Simulation summary

Within r²SCAN, barium borophosphate in P3₂21 is found to have a DOS effective mass md* of the conduction band of 0.49 m₀, a NC (300 K) of 8.7e+18 cm^-3, an energy separation between the two lowest conduction bands of 0.70 eV, a hole eff. mass of 2.2 m₀, a hole DOS effective mass of 2.4 m₀ and an effective DOS Nv (T = 300 K) of 9.6e+19 cm^-3.

Within r²SCAN+rVV10, LiTlZrBr6 in P-31c is found to have a DOS effective mass md* of the conduction band of 2.8 m₀, a NC (300 K) of 1.2e+20 cm^-3, an energy separation between the two lowest conduction bands of 0.10 eV, a hole eff. mass of 0.79 m₀, a hole DOS effective mass of 0.75 m₀ and an effective DOS Nv (T = 300 K) of 1.6e+19 cm^-3.

Within r²SCAN+rVV10, Rb3Ag3MgCl8 in R-3m is found to have a DOS effective mass md* of the conduction band of 0.40 m₀, a NC (300 K) of 6.3e+18 cm^-3, an energy separation between the two lowest conduction bands of 1.62 eV, a hole eff. mass of 5.1 m₀, a hole DOS effective mass of 13 m₀ and an effective DOS Nv (T = 300 K) of 1.1e+21 cm^-3.

BaAlF5 in P21/c was studied in r²SCAN, where its DOS effective mass md* of the conduction band equals 0.54 m₀, its NC (300 K) equals 1e+19 cm^-3, its energy separation between the two lowest conduction bands equals 0.15 eV, its hole eff. mass equals 6.7 m₀, its hole DOS effective mass equals 11 m₀ and its effective DOS Nv (T = 300 K) equals 8.7e+20 cm^-3.

Within r²SCAN+U, KBa4U3O12 in Im-3m is found to have a DOS effective mass md* of the conduction band of 12 m₀, a NC (300 K) of 1.1e+21 cm^-3, an energy separation to the next conduction band of the same spin of 0.00 eV, a hole DOS effective mass of 45 m₀, an effective DOS Nv (T = 300 K) of 7.6e+21 cm^-3 and a spacing between the uppermost valence band and the next one of like spin of 0.00 eV.

BaSn₂S₃ in C2/c was studied in r²SCAN+rVV10, where its DOS effective mass md* of the conduction band equals 0.55 m₀, its NC (300 K) equals 1e+19 cm^-3, its energy separation between the two lowest conduction bands equals 0.41 eV, its hole eff. mass equals 0.75 m₀, its hole DOS effective mass equals 1.4 m₀ and its effective DOS Nv (T = 300 K) equals 4.1e+19 cm^-3.

Within r²SCAN, NaCmNb₄O₁₂ in I4/mmm is found to have a DOS effective mass md* of the conduction band of 1.2 m₀, a NC (300 K) of 3.2e+19 cm^-3, an energy separation to the next conduction band of the same spin of 0.05 eV, a hole eff. mass of 2.6 m₀, a hole DOS effective mass of 4.8 m₀ and an effective DOS Nv (T = 300 K) of 2.6e+20 cm^-3.

Within r²SCAN+rVV10, KLaPuBr₆ in P3̄1c is found to have a DOS effective mass md* of the conduction band of 14 m₀, a NC (300 K) of 1.3e+21 cm^-3, an energy separation to the next conduction band of the same spin of 0.00 eV, an energy separation to the opposite-spin conduction band minimum of 0.13 eV, a hole DOS effective mass of 26 m₀ and an effective DOS Nv (T = 300 K) of 3.3e+21 cm^-3.

BaPb₂S₃ in Immm was studied in r²SCAN+rVV10, where its DOS effective mass md* of the conduction band equals 1.1 m₀, its NC (300 K) equals 2.9e+19 cm^-3, its energy separation between the two lowest conduction bands equals 0.10 eV, its hole eff. mass equals 0.40 m₀, its hole DOS effective mass equals 1.0 m₀ and its effective DOS Nv (T = 300 K) equals 2.5e+19 cm^-3.

Rb₃Bi₂USe₆ in C2/m was studied in r²SCAN+rVV10, where its DOS effective mass md* of the conduction band equals 1.0 m₀, its NC (300 K) equals 2.6e+19 cm^-3, its energy separation to the next conduction band of the same spin equals 0.40 eV, its hole DOS effective mass equals 16 m₀, its effective DOS Nv (T = 300 K) equals 1.6e+21 cm^-3 and its spacing between the uppermost valence band and the next one of like spin equals 0.05 eV.

MgZn₄Co₆O₁₆ in Cm was studied in r²SCAN+U, where its DOS effective mass md* of the conduction band equals 3.9 m₀, its NC (300 K) equals 2e+20 cm^-3, its energy separation to the next conduction band of the same spin equals 0.25 eV, its energy separation to the opposite-spin conduction band minimum equals 0.90 eV, its hole eff. mass equals 11 m₀ and its hole DOS effective mass equals 14 m₀.

Ba₃Ga₂Se₆ in C2/c was studied in r²SCAN+rVV10, where its DOS effective mass md* of the conduction band equals 0.85 m₀, its NC (300 K) equals 2e+19 cm^-3, its energy separation between the two lowest conduction bands equals 0.22 eV, its hole eff. mass equals 0.96 m₀, its hole DOS effective mass equals 1.1 m₀ and its effective DOS Nv (T = 300 K) equals 2.9e+19 cm^-3.